Calculated properties

GaHf in #141 | r²SCAN | Hf-site Vzz: -5.55 ×10²¹ V/m² | electric field gradient asymmetry η at the hafnium nucleus: 0.21 | magnitude of the Hf quadrupole coupling constant: 452 MHz | highest ν_NQR(Hf): 96.4 MHz | Ga-site Vzz: -2.69 ×10²¹ V/m² | electric field gradient asymmetry η at the gallium nucleus: 0.82
F10Pb3Zr in #63 | HSE | theoretical smallest valence-to-conduction band separation at the same k-point: 6.26 eV | theoretical electronic band gap Eg with SOC included: 5.73 eV | theoretical direct gap Eg,dir with spin-orbit coupling included: 5.84 eV